{"compound": "IrSb2", "space_group": "#14", "method": "DFT-r2SCAN", "average static dielectric constant": 29.5, "mean polar optical phonon energy [meV]": 23, "mean phonon energy [meV]": 19}
{"compound": "ZnSiAsP", "space_group": "I212121", "method": "DFT-r2SCAN", "average static dielectric constant": 11.9, "mean polar optical phonon energy [meV]": 44, "mean phonon energy [meV]": 31}
{"compound": "high-temperature clinoenstatite (MgSiO3)", "space_group": "#15", "method": "DFT-r2SCAN", "average static dielectric constant": 6.5, "mean polar optical phonon energy [meV]": 86, "mean phonon energy [meV]": 62, "experimental value": "MgSiO3 (phase not stated): static permittivity = 6 (ceramic, at 1 MHz)"}
{"compound": "CaZnP", "space_group": "#12", "method": "DFT-r2SCAN", "average static dielectric constant": 17.5, "mean polar optical phonon energy [meV]": 37, "mean phonon energy [meV]": 23}
{"compound": "stannite Cu2ZnGeS4", "method": "DFT-r2SCAN", "average static dielectric constant": 10.5, "mean polar optical phonon energy [meV]": 36, "mean phonon energy [meV]": 26}
{"compound": "AgCu2PS4", "space_group": "#31", "method": "DFT-r2SCAN", "average static dielectric constant": 9.6, "mean polar optical phonon energy [meV]": 33, "mean phonon energy [meV]": 27}
{"compound": "Y3CuGeS7", "space_group": "P63", "method": "DFT-r2SCAN", "average static dielectric constant": 15.2, "mean polar optical phonon energy [meV]": 34, "mean phonon energy [meV]": 26}
{"compound": "InAlO3", "space_group": "P63/mmc", "method": "DFT-r2SCAN", "average static dielectric constant": 9.7, "mean polar optical phonon energy [meV]": 82, "mean phonon energy [meV]": 51}
{"compound": "hexagonal ZnTe", "space_group": "#186", "method": "DFT-r2SCAN", "average static dielectric constant": 9.9, "mean polar optical phonon energy [meV]": 26, "mean phonon energy [meV]": 16, "experimental value": "ZnTe (zincblende, F-43m): static permittivity = 9.7 (300 K)"}
{"compound": "Ba5Ta4O15", "space_group": "#164", "method": "DFT-r2SCAN", "average static dielectric constant": 36.1, "mean polar optical phonon energy [meV]": 62, "mean phonon energy [meV]": 39, "experimental value": "static permittivity = 28 (ceramic, at 5.55 GHz)"}
{"compound": "PtGeSe", "space_group": "Pca21", "method": "DFT-r2SCAN", "average static dielectric constant": 24.4, "mean polar optical phonon energy [meV]": 26, "mean phonon energy [meV]": 22}
{"compound": "GaAlO3", "space_group": "#155", "method": "DFT-r2SCAN", "average static dielectric constant": 11.8, "mean polar optical phonon energy [meV]": 90, "mean phonon energy [meV]": 55}
{"compound": "Ga3AlO6", "space_group": "#148", "method": "DFT-r2SCAN", "average static dielectric constant": 12.6, "mean polar optical phonon energy [meV]": 85, "mean phonon energy [meV]": 52}